Computed values

PET-MAD-S 1.6 (machine-learned potential) run on CaF₆Sn (C2/m) finished: mean atomic volume = 19 Å³/atom
PBEsol run on HfSeH2 (Pmn21), +1% uniaxial strain along [100] finished: mean atomic volume = 12 Å³/atom
SevenNet-l3i5+D3(BJ) (machine-learned potential) run on Ag₂CdSe₄Si (I4̄2m), +0.5% [001] uniaxial strain finished: mean atomic volume = 25 Å³/atom
PBEsol run on GeHfPdSi (Pmn2₁) finished: mean atomic volume = 17 Å³/atom
r²SCAN+rVV10 run on LuO₆Sc₃ (R3) finished: mean atomic volume = 12 Å³/atom
r2SCAN run on Cl₆InLaLiNa (R3) finished: mean atomic volume = 28 Å³/atom
PBEsol run on MoZn₄Zr (F4̄3m), -0.5% (111) biaxial strain finished: mean atomic volume = 15 Å³/atom
PBEsol run on Cu₂PbS₂Se (Imm2) finished: mean atomic volume = 21 Å³/atom
MACE-MPA-0 (machine-learned potential) run on BaN₂S₂Sr₄ (C2/m) finished: mean atomic volume = 27 Å³/atom
HSE06 run on iron digermanide (I4/mcm), +2.4% (110) biaxial strain (remark: doubtful) finished: mean atomic volume = 16 Å³/atom
r2SCAN run on AsGa₄P₃ (P3m1), -1% (112̄0) biaxial strain finished: mean atomic volume = 21 Å³/atom
B1WC run on MgHfN2 (R-3m) finished: mean atomic volume = 11 Å³/atom